compound, symmetry, system, method, remark, result
YPd2Ga, -, "(100) surface slab, about 7 Å thick, with Al for the outermost Ga", r2SCAN, -, average DOS within approximately ±0.2 eV of the Fermi level 0.612 states/eV per atom
Ti3MoIr2, Cmmm, "(010) surface, 13.1 Å film", r2SCAN, -, average DOS within approximately ±0.2 eV of the Fermi level 0.740 states/eV per atom
La3Bi2Te (11-20), "P-3m1, #164", 4.6 Å film, r2SCAN, -, average DOS within approximately ±0.2 eV of the Fermi level 0.545 states/eV per atom
Ti4TaN4, "I4/m, #87", -, HSE06, -, average DOS within approximately ±0.2 eV of the Fermi level 0.293 states/eV per atom
TaNi, "P4/nmm, #129", -, PBEsol, -, average DOS within approximately ±0.2 eV of the Fermi level 0.542 states/eV per atom; average electron speed at the Fermi level 4.344 10⁵ m/s; Voigt–Reuss–Hill shear modulus 86.96 GPa; E_VRH 231.7 GPa; elastic stiffness constant C11 298.1 GPa; elastic stiffness constant C12 205.7 GPa
BaPd2Ga, R-3m, "(11-20) surface, 6.6 Å film", optPBE-vdW, -, average DOS within approximately ±0.2 eV of the Fermi level 0.481 states/eV per atom
NiTi (010), "Pnma, #62", 6.1 Å film, PBEsol, -, average DOS within approximately ±0.2 eV of the Fermi level 1.296 states/eV per atom
TaRh2Zn (100), "I4/mmm, #139", 8.1 Å film, HISS+SOC, -, average DOS within approximately ±0.2 eV of the Fermi level 0.498 states/eV per atom
YZrGe (100), "P4/nmm, #129", 16.5 Å film, HSE12s, -, average DOS within approximately ±0.2 eV of the Fermi level 0.739 states/eV per atom
Mg5In (100), "Amm2, #38", 8.1 Å film, TM, doubtful, average DOS within approximately ±0.2 eV of the Fermi level 0.368 states/eV per atom
SrPt2In3, Cmcm, "(110) surface, 13.5 Å film", SG4, -, average DOS within approximately ±0.2 eV of the Fermi level 0.515 states/eV per atom
Zr2CuSi4, Cmcm, "(001) surface, 5.5 Å film", EV93, -, average DOS within approximately ±0.2 eV of the Fermi level 0.557 states/eV per atom